First-principles data

Compound & Symmetry & Functional & Remark & Elastic modulus C$_{33}$ [GPa] & Elastic modulus C$_{44}$ [GPa] & Largest local magnetic moment (spin contribution) [Bohr magnetons] & Poisson's ratio (Voigt–Reuss–Hill average) & Longitudinal sound velocity v$_{l}$ (polycrystalline) [km/s] & Aggregate shear-wave velocity V$_{S}$ [km/s] \\
\hline
rhombohedral MnAl$_{2}$TiO$_{6}$ & R3, #146 & r2SCAN & not the ground state & 337.4 & 94.48 & 4.217 & 0.291 & 8.964 & 4.866 \\